First-principles data

cubic LaMgAgIn [F4̄3m]
functional: r2SCAN meta-GGA
small-sphere absorption in water over the 400–700 nm range: 17 μm²/μm³
small-sphere absorption in water over the 700–1350 nm range: 4.4 μm²/μm³

rhombohedral Sc₈C₃NSe₃ [R3̄m]
functional: r2SCAN meta-GGA
number of electrons in occupied 4p states per Se atom: 4.7
Se 4p-band center vs. EF (occupied states): -4.29 eV

rhombohedral Ti₂CSe [R3m]
functional: r2SCAN meta-GGA
interband imaginary permittivity ε″ at 3 eV: 14
interband imaginary permittivity ε″ at 5 eV: 11

LaNiO2(O2) [P-1]
functional: r2SCAN+U
electron effective mass at 28° from the normal to the ac plane: 2.1 m0
electron effective mass me* at 8° from the (001) normal: 4.9 m0
me* (28° from [100]): 14 m0

tetragonal NiGe₃P₄ [I4̄2m]
functional: r2SCAN meta-GGA
Re εr at 633 nm wavelength: 15
dielectric loss factor ε″ at 633 nm wavelength: 16

monoclinic C₅H₅ClN₂ [P2₁/c]
functional: r2SCAN+rVV10
electron effective mass along the b axis: 1.4 m0
effective electron mass at 8° to the c direction: 4.3 m0
CB effective mass me* at 8° from the a* direction: 7.8 m0

tetragonal CaMg₈Rh₄ [I4/mmm]
functional: r2SCAN meta-GGA
cell volume per atom: 18 A^3/atom

tetragonal LiPd₂Au₅ [I4/mmm]
functional: r2SCAN meta-GGA
Re εr at 633 nm wavelength: -10
dielectric loss factor ε″ at 633 nm wavelength: 15

CuF3 [Im-3]
functional: HSE06 hybrid DFT
theoretical direct gap Eg^dir: 3.78 eV

orthorhombic Cu₂Ag₃Au₃ [Immm]
functional: r2SCAN meta-GGA
minimum Cu–Au interatomic distance: 2.65 Å
minimum Cu–Ag interatomic distance: 2.69 Å
dNN(Ag–Ag): 2.89 Å
minimum Ag–Au interatomic distance: 2.90 Å

orthorhombic Fe₃Ir [Pmmn]
functional: r2SCAN meta-GGA
avg. Bader charge (Fe): 0.40 e
avg. Bader charge (Ir): -1.20 e

monoclinic Li₂PbSiSe₄ [Cm]
functional: r2SCAN meta-GGA
effective electron mass at 7° to the c direction: 0.17 m0
electron effective mass along the b axis: 0.99 m0
CB effective mass me* at 7° from the a* direction: 1.2 m0

triclinic C₆H₆CdINO₃ [P1̄]
functional: r2SCAN+rVV10
number of electrons in occupied 2p states per C atom: 2.6
DOS-weighted average of E − E_VBM over occupied C 2p states: -5.00 eV
number of electrons in occupied 2p states per O atom: 4.9
DOS-weighted average of E − E_VBM over occupied O 2p states: -3.37 eV
number of electrons in occupied 5p states per I atom: 5.6
DOS-weighted average of E − E_VBM over occupied I 5p states: -0.74 eV

monoclinic Hf₂(PO₄)₂(SO₄) [Cc]
functional: HSE06 hybrid DFT
theoretical band gap Eg: 6.9 eV

monoclinic BaSn₂S₃ [P2₁/m]
functional: r2SCAN+rVV10
electron effective mass along a: 0.21 m0
electron effective mass along the b axis: 2.5 m0
out-of-plane (⊥ ab) electron effective mass m*: 9.7 m0

tetragonal TaVGe [P4/nmm]
functional: r2SCAN meta-GGA
magnetic moment per atom: 0.0 μB/atom